Relaxed structures from a DFT study of these cases:
- a Ga vacancy with added H near the interface of amorphous HfO2 on amorphous InGaZnO4
- a Ga vacancy near the interface of amorphous HfO2 on amorphous InGaZnO4

They can include metastable forms and reference structures, such as a clean host or a free molecule. Learned potentials proposed many of the starting structures, and made any amorphous part.

A periodic cell (Ga19HHf40In20O160Zn20), relaxed in r2SCAN:
260
Lattice="11 0 0 0 11 0 0 0 26.3517" pbc="T T T"
O 7.881 1.04 0.069
O 6.062 8.393 0.105
In 1.726 9.31 0.233
O 4.396 5.705 0.428
O 5.189 0.09 0.47
Ga 0.881 4.334 0.712
O 3.445 8.263 0.661
In 9.549 2.154 0.89
O 10.388 5.595 0.887
Zn 5.229 2.033 0.991
O 0.205 7.962 1.122
O 7.625 9.781 1.538
Zn 6.975 7.485 1.589
O 7.184 5.415 1.681
In 4.846 9.563 1.815
In 1.889 1.042 1.904
In 9.702 9.554 1.856
O 0.752 10.293 1.853
O 0.75 2.839 1.984
O 1.851 5.362 1.988
Zn 7.26 0.602 2.052
O 3.661 2.16 2.203
Ga 9.001 5.507 2.225
In 3.646 6.598 2.192
O 8.775 7.451 2.305
O 6.621 2.422 2.362
Ga 0.658 6.769 2.473
O 9.245 0.857 2.65
O 9.224 3.66 2.644
O 5.361 7.746 2.786
O 3.213 10.448 2.834
Zn 2.962 3.78 2.917
Zn 6.194 4.216 2.912
O 1.993 7.829 3.126
O 5.859 10.87 3.397
O 4.514 4.896 3.482
O 10.458 5.933 3.638
Ga 1.63 9.618 3.58
Zn 4.237 0.941 3.716
In 0.103 3.845 3.791
Zn 8.145 2.452 3.861
O 10.312 9.291 3.925
O 1.222 0.618 4.095
O 7.648 5.983 4.535
In 9.108 7.602 4.52
In 10.184 0.376 4.593
O 1.994 4.005 4.596
In 5.774 7.183 4.765
Ga 6.825 10.383 4.861
O 6.762 3.269 5.041
O 3.664 6.832 4.976
O 7.275 8.652 4.991
O 8.158 0.68 5.242
O 10.189 2.645 5.199
O 3.735 1.726 5.398
O 2.068 9.44 5.443
In 3.633 4.823 5.584
Ga 7.248 4.812 5.902
In 2.014 0.62 6.098
Zn 5.42 2.159 6.082
Ga 2.993 8.02 6.16
O 5.63 5.612 6.346
O 5.957 0.082 6.353
O 9.905 7.515 6.471
O 10.951 10.749 6.489
O 4.744 8.476 6.758
Zn 0.369 8.804 6.776
Ga 10.621 3.067 6.948
Ga 7.721 0.97 7.104
O 8.318 4.898 7.405
O 1.799 7.441 7.415
O 0.054 4.779 7.451
Ga 4.856 10.148 7.517
O 0.989 1.935 7.607
O 3.259 4.509 7.608
Ga 9.737 6.109 7.601
O 6.448 2.248 7.724
O 3.117 10.739 7.744
O 9.175 2.174 7.761
Zn 5.566 6.974 7.762
Zn 1.719 5.625 8.13
O 8.444 10.579 8.076
In 10.382 0.398 8.434
O 7.202 7.293 8.723
O 0.55 9.547 8.819
In 7.799 3.47 8.945
Zn 2.041 2.279 9.146
O 5.744 10.431 9.084
Ga 4.182 4.548 9.298
O 4.506 6.45 9.291
O 10.204 6.705 9.338
In 7.571 9.208 9.336
Ga 2.322 9.994 9.287
Zn 5.516 1.425 9.459
O 3.933 2.681 9.556
O 6.084 4.48 10.033
O 3.639 8.925 9.979
O 2.38 5.414 10.133
Ga 10.865 8.343 10.07
O 2.099 0.469 10.317
O 7.194 1.952 10.295
O 10.09 0.959 10.385
Ga 3.136 7.166 10.547
O 8.978 4.025 10.612
In 6.329 6.599 10.592
O 9.283 9.085 10.684
Ga 9.585 5.751 10.819
O 1.382 2.781 10.939
O 1.398 7.965 11.006
O 6.424 8.759 11.114
Ga 4.91 9.879 11.05
O 5.023 0.706 11.292
In 8.375 0.685 11.44
Zn 0.624 0.787 11.58
In 3.375 1.881 11.6
Zn 6.764 3.36 11.715
Ga 1.681 4.44 11.687
O 8.164 6.511 11.676
O 10.975 5.263 11.916
O 4.529 6.795 11.919
O 3.501 3.96 12.132
In 9.803 3.307 12.502
O 0.333 10.092 12.628
In 8.64 8.561 12.697
O 4.231 9.501 12.77
O 7.933 2.217 12.888
Ga 4.454 5.26 12.914
Zn 1.14 8.376 12.954
O 7.799 10.517 12.995
O 10.78 1.633 13.128
O 6.194 4.577 13.15
O 2.634 1.046 13.349
O 10.359 7.536 13.411
Zn 5.53 8.32 13.403
O 2.037 6.688 13.453
H 0.119 10.454 13.504
O 1.164 3.966 13.599
Zn 7.746 5.865 13.757
O 7.198 7.694 13.893
O 9.358 4.678 14.008
Hf 0.204 5.804 14.138
Zn 3.27 10.362 14.162
Hf 1.351 2.123 14.477
Hf 7.381 0.9 14.614
O 4.259 5.506 14.746
O 1.931 8.89 14.759
O 5.595 2.256 15.045
Hf 3.013 7.15 15.277
O 4.755 8.217 15.254
Hf 5.692 4.225 15.385
O 0.662 0.36 15.544
O 8.747 10.825 15.506
O 8.383 2.384 15.647
O 7.332 5.247 15.731
O 5.967 10.831 15.71
O 1.646 5.698 15.822
O 2.819 2.61 15.859
O 10.979 2.819 15.87
O 10.195 6.02 15.941
O 3.288 10.745 16.072
Hf 9.211 4.228 16.181
Hf 9.921 1.071 16.455
Hf 4.501 1.273 16.507
Hf 5.865 9.028 16.747
Hf 1.302 9.781 16.692
O 7.535 8.032 16.909
O 2.431 7.867 17.142
O 10.829 8.264 17.119
O 5.367 4.231 17.312
Hf 0.615 6.423 17.44
Hf 1.772 3.344 17.5
O 10.913 4.326 17.638
O 5.09 7.388 17.837
O 10.469 10.594 17.808
O 5.84 1.447 18.026
O 8.327 4.579 17.963
Hf 6.789 6.077 18.075
Hf 9.058 8.754 18.106
O 9.354 1.972 18.241
O 3.47 2.265 18.27
O 2.249 10.273 18.354
O 5.12 9.889 18.515
O 2.139 5.132 18.554
O 7.957 10.384 18.563
O 1.033 2.01 18.727
Hf 3.545 8.493 18.981
Hf 5.226 3.205 19.136
O 8.134 7.155 19.156
Hf 9.841 3.763 19.279
O 10.606 6.097 19.306
Hf 9.667 0.444 19.591
O 5.855 5.276 19.647
Hf 6.315 0.232 19.735
Hf 2.559 0.841 19.684
O 1.671 7.757 19.678
O 9.985 8.861 19.963
O 6.85 2.484 20.15
O 4.563 1.257 20.374
Hf 1.398 5.746 20.366
O 8.657 4.769 20.534
O 0.494 0.153 20.603
O 4.284 7.582 20.622
O 2.995 9.909 20.608
O 9.679 2.206 20.739
O 0.435 4.022 20.735
O 4.171 3.82 20.773
O 8.122 0.157 20.909
Hf 9.269 6.694 20.875
Hf 0.793 9.107 21.02
O 2.273 1.976 21.402
O 5.989 9.911 21.435
Hf 4.694 5.709 21.549
Hf 7.558 3.522 21.71
O 0.171 7.004 21.744
O 7.904 7.815 21.839
Hf 0.375 2.225 21.855
O 2.571 5.926 21.974
Hf 4.186 9.211 22.233
Hf 4.133 2.322 22.307
O 6.526 5.189 22.256
Hf 7.91 9.766 22.373
O 2.082 8.675 22.594
O 10.07 9.533 22.567
O 4.035 0.209 22.834
O 6.174 2.409 22.871
O 8.965 5.636 22.862
O 5.093 7.37 23.071
O 8.728 2.877 23.241
O 4.163 4.273 23.195
O 0.607 0.8 23.448
Hf 1.539 6.946 23.432
O 0.411 3.38 23.513
Hf 7.26 6.71 23.539
O 8.514 0.108 24.012
O 7.261 8.75 24.105
O 3.269 2.11 24.293
Hf 9.699 4.408 24.328
Hf 10.403 10.405 24.363
O 3.97 9.252 24.5
O 6.122 0.298 24.568
Hf 7.321 1.98 24.558
O 0.104 6.009 24.597
O 2.961 6.324 24.695
Hf 4.124 0.228 24.859
O 5.896 5.825 24.867
O 0.612 8.622 24.883
Hf 1.202 2.054 24.992
Hf 4.004 4.335 25.157
O 8.486 6.346 25.263
Hf 4.586 7.407 25.297
O 8.24 3.592 25.594
O 5.574 3.063 25.727
Hf 7.274 10.01 25.774
O 10.795 0.799 25.919
O 10.748 3.338 25.921
Hf 10.158 7.26 25.859
O 9.3 9.245 25.912
O 2.265 3.679 26.005
O 2.384 0.373 26.111
Zn 6.853 4.815 26.23

A periodic cell (Ga19HHf40In20O160Zn20, charge -2), relaxed in r2SCAN:
260
Lattice="11 0 0 0 11 0 0 0 26.3517" pbc="T T T"
O 7.88 1.05 0.053
O 6.054 8.395 0.104
In 1.726 9.313 0.231
O 4.388 5.707 0.431
O 5.183 0.09 0.466
Ga 0.875 4.337 0.713
O 3.438 8.262 0.667
In 9.539 2.155 0.886
O 10.383 5.6 0.891
Zn 5.234 2.03 0.993
O 0.202 7.966 1.121
O 7.625 9.784 1.529
Zn 6.971 7.483 1.587
O 7.178 5.413 1.689
In 4.848 9.565 1.812
O 0.743 10.296 1.846
In 1.881 1.044 1.903
In 9.693 9.559 1.854
O 0.753 2.846 1.987
O 1.845 5.369 1.982
Zn 7.264 0.603 2.06
O 3.656 2.156 2.199
Ga 8.993 5.512 2.23
In 3.643 6.598 2.199
O 6.624 2.428 2.349
O 8.775 7.454 2.306
Ga 0.65 6.77 2.469
O 9.256 0.86 2.647
O 9.223 3.663 2.643
O 5.36 7.749 2.787
O 3.202 10.445 2.822
Zn 2.955 3.775 2.912
Zn 6.192 4.211 2.936
O 1.98 7.832 3.125
O 5.841 10.865 3.393
O 4.499 4.896 3.474
O 10.456 5.933 3.639
Ga 1.619 9.622 3.58
Zn 4.221 0.932 3.719
In 0.097 3.847 3.797
Zn 8.141 2.449 3.857
O 10.318 9.296 3.921
O 1.22 0.622 4.093
O 7.649 5.998 4.531
In 9.111 7.608 4.52
In 10.181 0.382 4.599
O 1.988 4.016 4.586
In 5.776 7.208 4.774
Ga 6.818 10.398 4.855
O 6.739 3.297 4.999
O 3.663 6.846 4.956
O 7.283 8.67 4.978
O 8.15 0.697 5.232
O 10.177 2.645 5.197
O 3.719 1.733 5.39
O 2.079 9.451 5.435
In 3.625 4.84 5.579
Ga 7.243 4.818 5.892
In 2.009 0.619 6.111
Zn 5.405 2.169 6.075
Ga 2.997 8.027 6.154
O 5.935 0.1 6.324
O 5.631 5.63 6.329
O 9.902 7.514 6.468
O 10.951 10.75 6.484
O 4.753 8.485 6.734
Zn 0.366 8.803 6.787
Ga 10.603 3.062 6.955
Ga 7.71 0.972 7.111
O 0.059 4.778 7.41
O 8.326 4.884 7.379
O 1.793 7.43 7.384
Ga 4.855 10.155 7.513
O 0.977 1.932 7.604
O 3.256 4.52 7.588
Ga 9.735 6.102 7.595
O 6.46 2.278 7.683
O 9.171 2.164 7.773
Zn 5.584 6.984 7.765
O 3.109 10.73 7.75
O 8.453 10.559 8.031
Zn 1.713 5.624 8.139
In 10.374 0.386 8.448
O 7.228 7.285 8.705
O 0.55 9.53 8.792
In 7.774 3.486 8.948
O 5.785 10.472 9.027
Zn 1.984 2.295 9.171
Ga 4.173 4.559 9.299
O 4.497 6.464 9.253
O 10.247 6.663 9.323
In 7.572 9.212 9.329
Ga 2.318 9.993 9.312
Zn 5.458 1.424 9.459
O 3.896 2.688 9.53
O 6.077 4.503 10.011
Ga 10.881 8.311 10.046
O 3.659 8.944 9.98
O 2.385 5.426 10.115
O 1.996 0.446 10.337
O 7.125 1.996 10.293
O 10.023 0.908 10.402
Ga 3.152 7.176 10.549
O 9.037 4.001 10.555
In 6.334 6.624 10.606
O 9.293 9.021 10.65
Ga 9.602 5.735 10.821
O 1.358 2.807 10.932
O 1.417 8.011 10.997
O 6.424 8.778 11.059
Ga 4.901 9.86 11.126
O 4.955 0.689 11.273
In 8.276 0.723 11.431
Zn 0.508 0.599 11.641
In 3.299 1.849 11.589
Zn 6.717 3.4 11.729
Ga 1.716 4.441 11.681
O 8.169 6.462 11.664
O 0.001 5.236 11.908
O 4.529 6.758 11.86
O 3.533 3.94 12.117
In 9.831 3.291 12.464
O 10.904 9.984 12.747
In 8.844 8.688 12.764
O 4.287 9.438 12.828
O 7.912 2.253 12.882
Ga 4.411 5.288 12.931
Zn 1.113 8.359 12.971
O 7.732 10.548 12.989
O 10.765 1.635 13.154
O 6.189 4.625 13.156
O 2.572 0.953 13.319
O 10.394 7.413 13.408
O 2.134 6.604 13.457
Zn 5.696 8.436 13.525
O 1.219 3.93 13.589
H 10.89 10.424 13.614
Zn 7.843 5.92 13.712
O 7.368 7.769 13.883
O 9.407 4.645 14.007
Hf 0.283 5.758 14.127
Zn 3.283 10.309 14.179
Hf 1.341 2.089 14.442
Hf 7.395 0.918 14.613
O 4.306 5.501 14.777
O 1.909 8.859 14.798
O 5.62 2.262 15.037
Hf 3.038 7.137 15.265
O 4.778 8.213 15.325
Hf 5.763 4.238 15.351
O 8.792 10.835 15.463
O 0.674 0.334 15.558
O 8.41 2.391 15.656
O 7.391 5.27 15.705
O 6.014 10.839 15.732
O 2.831 2.575 15.841
O 0.033 2.803 15.901
O 1.704 5.663 15.859
O 10.254 6.007 15.935
O 3.34 10.735 16.087
Hf 9.243 4.239 16.167
Hf 9.943 1.068 16.455
Hf 4.506 1.281 16.496
Hf 1.325 9.749 16.678
Hf 5.866 9.049 16.785
O 7.535 8.033 16.919
O 10.836 8.257 17.136
O 2.444 7.843 17.166
O 5.434 4.265 17.304
Hf 0.641 6.415 17.438
Hf 1.765 3.332 17.46
O 10.924 4.329 17.655
O 10.444 10.585 17.818
O 5.117 7.406 17.912
O 5.849 1.464 18.031
O 8.344 4.587 17.958
Hf 6.777 6.086 18.073
Hf 9.062 8.748 18.106
O 9.354 1.969 18.245
O 3.48 2.284 18.26
O 2.242 10.255 18.364
O 5.1 9.913 18.547
O 2.148 5.113 18.571
O 7.94 10.372 18.569
O 1.046 1.993 18.705
Hf 3.547 8.49 18.985
Hf 5.231 3.222 19.116
O 8.143 7.153 19.162
Hf 9.832 3.769 19.267
O 10.616 6.102 19.32
Hf 9.658 0.443 19.586
Hf 6.306 0.246 19.728
Hf 2.56 0.84 19.662
O 5.857 5.282 19.662
O 1.68 7.751 19.7
O 9.987 8.855 19.975
O 6.846 2.5 20.15
O 4.559 1.262 20.376
Hf 1.398 5.731 20.361
O 8.661 4.777 20.543
O 0.484 0.158 20.606
O 2.983 9.912 20.624
O 9.674 2.207 20.737
O 0.432 4.014 20.742
O 4.278 7.59 20.651
O 4.174 3.823 20.771
O 8.115 0.162 20.912
Hf 9.274 6.705 20.869
Hf 0.804 9.108 21.016
O 2.271 1.972 21.393
O 5.985 9.915 21.45
Hf 4.694 5.711 21.545
Hf 7.552 3.534 21.706
Hf 0.371 2.219 21.843
O 0.17 7.006 21.758
O 7.902 7.817 21.845
O 2.569 5.92 21.978
Hf 4.183 9.212 22.234
Hf 4.129 2.322 22.296
O 6.523 5.197 22.265
Hf 7.902 9.77 22.371
O 2.078 8.676 22.607
O 10.065 9.534 22.573
O 4.031 0.214 22.837
O 6.169 2.412 22.868
O 8.96 5.64 22.874
O 5.094 7.378 23.088
O 8.724 2.88 23.236
O 4.161 4.273 23.197
O 0.608 0.798 23.448
Hf 1.535 6.943 23.424
O 0.402 3.374 23.512
Hf 7.255 6.716 23.546
O 8.512 0.116 24.005
O 7.262 8.757 24.111
O 3.26 2.114 24.291
Hf 9.695 4.409 24.323
Hf 10.398 10.406 24.359
O 3.961 9.257 24.511
O 6.119 0.301 24.566
Hf 7.321 1.981 24.552
O 0.103 6.008 24.603
O 2.957 6.322 24.696
Hf 4.121 0.234 24.857
O 5.896 5.825 24.875
O 0.608 8.626 24.886
Hf 1.197 2.057 24.988
Hf 4 4.338 25.156
O 8.481 6.362 25.271
Hf 4.582 7.405 25.299
O 8.233 3.602 25.585
O 5.566 3.063 25.727
Hf 7.271 10.016 25.779
O 10.791 0.805 25.917
O 10.742 3.342 25.924
Hf 10.156 7.265 25.858
O 9.3 9.251 25.907
O 2.258 3.682 26.003
O 2.38 0.377 26.11
Zn 6.841 4.809 26.241

A periodic cell (Ga19HHf40In20O160Zn20), relaxed in r2SCAN:
260
Lattice="11 0 0 0 11 0 0 0 26.3517" pbc="T T T"
O 7.885 1.025 0.06
O 6.078 8.355 0.097
In 1.749 9.271 0.239
O 4.424 5.671 0.441
O 5.21 0.054 0.467
Ga 0.883 4.312 0.712
O 3.472 8.236 0.68
In 9.557 2.12 0.887
O 10.382 5.56 0.897
Zn 5.282 1.991 1.002
O 0.228 7.928 1.128
O 7.638 9.748 1.529
Zn 7.019 7.49 1.592
O 7.213 5.401 1.694
In 4.883 9.545 1.832
In 1.92 1.024 1.897
In 9.722 9.542 1.863
O 0.788 10.262 1.855
O 0.781 2.826 1.986
O 1.871 5.349 1.974
Zn 7.306 0.569 2.085
O 3.691 2.15 2.19
In 3.675 6.583 2.204
Ga 9.021 5.489 2.265
O 8.814 7.435 2.323
O 6.634 2.388 2.408
Ga 0.689 6.753 2.483
O 9.302 0.797 2.617
O 9.242 3.63 2.664
O 5.405 7.724 2.782
O 3.248 10.444 2.829
Zn 2.978 3.76 2.91
Zn 6.211 4.196 2.895
O 2.026 7.805 3.145
O 5.885 10.834 3.424
O 4.537 4.882 3.475
Ga 1.668 9.606 3.569
Zn 4.291 0.946 3.707
O 10.496 5.914 3.65
In 0.142 3.832 3.786
Zn 8.146 2.467 3.891
O 10.367 9.282 3.93
O 1.257 0.638 4.069
In 9.176 7.603 4.547
In 10.222 0.384 4.566
O 2.03 4.034 4.597
O 7.728 5.985 4.572
In 5.866 7.187 4.75
Ga 6.862 10.396 4.895
O 3.761 6.862 4.973
O 7.34 8.669 5.009
O 6.795 3.307 5.082
O 8.194 0.723 5.221
O 10.242 2.653 5.209
O 3.793 1.762 5.379
O 2.15 9.472 5.418
In 3.701 4.842 5.548
Ga 7.315 4.83 5.959
In 2.074 0.646 6.052
Zn 5.451 2.204 6.125
Ga 3.088 8.068 6.138
O 6 0.137 6.372
O 5.699 5.656 6.368
O 0.023 10.729 6.436
O 9.969 7.524 6.505
O 4.811 8.554 6.769
Zn 0.45 8.793 6.776
Ga 10.697 3.106 6.944
Ga 7.749 1.041 7.093
O 1.889 7.466 7.376
O 0.104 4.814 7.493
O 8.369 4.945 7.478
O 1.068 1.957 7.552
O 3.338 4.482 7.572
Ga 4.891 10.22 7.551
O 9.239 2.212 7.742
Ga 9.788 6.153 7.677
Zn 5.682 7.071 7.732
O 3.146 10.796 7.734
O 6.512 2.317 7.756
O 8.468 10.589 7.978
Zn 1.801 5.651 8.057
In 10.42 0.388 8.313
O 7.267 7.398 8.757
O 0.589 9.549 8.827
Zn 2.213 2.331 9.029
In 7.947 3.475 9.018
O 5.773 10.528 9.12
Ga 4.354 4.586 9.187
O 4.592 6.481 9.235
In 7.594 9.334 9.339
Ga 2.347 10.061 9.289
O 10.229 6.779 9.422
Zn 5.603 1.495 9.552
O 4.027 2.786 9.625
O 3.706 8.989 9.917
O 6.195 4.526 9.998
O 2.386 5.589 10.023
Ga 10.877 8.425 10.145
O 10.118 0.869 10.235
O 2.195 0.572 10.279
O 7.312 1.984 10.353
Ga 3.217 7.247 10.47
In 6.35 6.628 10.576
O 1.366 2.937 10.739
O 9.132 4.072 10.719
O 9.298 9.187 10.792
Ga 9.646 5.818 10.931
O 1.465 8.173 11.063
O 6.422 8.824 11.107
Ga 4.894 9.976 11.105
Zn 0.658 1.137 11.331
O 5.012 0.797 11.385
Ga 1.658 4.583 11.444
In 8.599 0.803 11.577
In 3.365 1.973 11.683
Zn 6.706 3.381 11.717
O 8.168 6.593 11.696
O 4.529 6.794 11.873
O 0.151 5.546 11.967
O 3.289 4.036 12.237
In 8.173 8.689 12.562
In 9.746 3.334 12.706
O 4.02 9.484 12.709
O 10.525 1.405 12.861
O 7.86 2.317 12.939
O 7.563 10.67 12.938
Ga 4.242 5.357 13.029
Zn 1.556 8.278 12.963
O 6.048 4.587 13.122
O 2.347 1.018 13.251
O 10.588 7.571 13.342
Zn 5.256 8.247 13.432
O 2.271 6.474 13.519
O 0.765 3.767 13.637
Zn 7.548 5.897 13.72
O 6.979 7.696 13.88
O 9.221 4.886 13.952
Hf 0.383 5.675 14.181
O 9.836 8.515 14.189
Zn 3.24 10.412 14.184
Hf 7.042 1.032 14.503
Hf 1.031 1.897 14.495
O 5.168 2.111 14.675
O 1.898 8.773 14.806
O 4.385 5.534 14.868
H 9.58 7.966 14.964
Hf 5.766 3.986 15.303
O 4.658 8.365 15.319
Hf 3.105 7.089 15.415
O 8.393 0.054 15.533
O 10.222 2.591 15.473
O 0.425 0.248 15.577
O 7.531 2.821 15.552
O 5.766 10.879 15.714
O 2.323 2.535 15.888
O 7.149 5.395 15.897
O 1.682 5.62 15.851
O 10.214 6.023 15.867
O 3.084 10.851 16.049
Hf 9.058 4.243 16.057
Hf 9.733 0.935 16.536
Hf 4.4 1.333 16.486
Hf 1.296 9.735 16.698
Hf 5.866 9.087 16.774
O 7.6 8.155 16.865
O 4.822 3.513 16.962
O 10.794 8.209 17.126
O 2.392 7.792 17.219
O 10.99 4.154 17.424
Hf 0.593 6.354 17.427
Hf 1.88 3.34 17.67
O 5.127 7.378 17.768
O 8.481 4.638 17.907
Hf 6.909 6.153 17.901
O 10.445 10.541 17.878
O 5.787 1.307 18.025
O 9.255 1.952 18.232
Hf 9.083 8.755 18.173
O 3.357 2.033 18.336
O 2.205 10.196 18.386
O 2.155 5.163 18.602
O 5.106 9.809 18.577
O 7.968 10.398 18.604
O 0.922 2.078 18.881
Hf 3.55 8.413 19.004
Hf 5.21 3.069 19.056
O 5.926 4.955 19.069
O 8.156 7.148 19.137
Hf 9.93 3.737 19.191
O 10.616 5.982 19.251
Hf 9.635 0.461 19.646
Hf 2.505 0.74 19.746
O 1.643 7.739 19.736
Hf 6.289 0.182 19.77
O 9.975 8.778 20.022
O 6.832 2.369 20.131
O 4.537 1.196 20.416
Hf 1.394 5.761 20.409
O 8.678 4.703 20.468
O 0.472 0.113 20.637
O 4.249 7.409 20.604
O 3.017 9.839 20.636
O 9.653 2.223 20.734
O 4.258 3.815 20.759
O 0.432 4.033 20.764
Hf 9.257 6.621 20.86
O 8.123 0.124 20.966
Hf 0.759 9.062 21.072
O 2.272 1.964 21.432
O 5.986 9.834 21.46
Hf 7.581 3.455 21.64
Hf 4.59 5.65 21.704
Hf 0.37 2.238 21.849
O 0.139 6.956 21.758
O 7.917 7.758 21.833
O 6.518 5.176 22.107
O 2.506 5.852 22.065
Hf 4.146 2.279 22.301
Hf 4.175 9.189 22.272
Hf 7.919 9.705 22.395
O 2.073 8.629 22.623
O 10.082 9.477 22.595
O 4.036 0.169 22.847
O 8.937 5.568 22.842
O 6.177 2.398 22.859
O 5.066 7.328 23.094
O 8.726 2.834 23.224
O 4.146 4.237 23.234
O 0.591 0.784 23.447
O 0.414 3.362 23.52
Hf 7.251 6.655 23.512
Hf 1.509 6.922 23.498
O 8.521 0.052 24.026
O 7.261 8.688 24.107
O 3.275 2.067 24.296
Hf 9.689 4.364 24.321
Hf 10.41 10.376 24.381
O 3.973 9.223 24.519
O 6.132 0.264 24.556
Hf 7.318 1.956 24.55
O 0.072 5.973 24.617
O 2.949 6.312 24.736
O 5.892 5.763 24.84
Hf 4.137 0.206 24.879
O 0.613 8.576 24.904
Hf 1.21 2.021 24.988
Hf 4.025 4.295 25.208
O 8.471 6.306 25.252
Hf 4.601 7.375 25.315
O 8.237 3.566 25.581
O 5.579 3.01 25.726
Hf 7.284 9.984 25.78
O 10.813 0.763 25.928
O 10.75 3.304 25.922
Hf 10.138 7.224 25.889
O 9.307 9.209 25.919
O 2.271 3.649 26.011
O 2.396 0.342 26.115
Zn 6.91 4.844 26.224
